{"compound": "yttrium tetraboride", "space_group": "P4/mbm, No. 127", "system": "at a temperature of 600 K", "method": "r2SCAN meta-GGA", "median heat-carrier MFP [nm]": 100, "median speed of heat-carrying phonons [km s⁻¹]": 4.9, "median lifetime of the phonons responsible for heat conduction [ps]": 24}
{"compound": "ordered Sr0.25Ca0.75Te", "space_group": "Cmmm, No. 65", "system": "at a temperature of 600 K", "method": "r2SCAN+rVV10", "median heat-carrier MFP [nm]": 23, "median speed of heat-carrying phonons [km s⁻¹]": 2.0, "median lifetime of the phonons responsible for heat conduction [ps]": 10}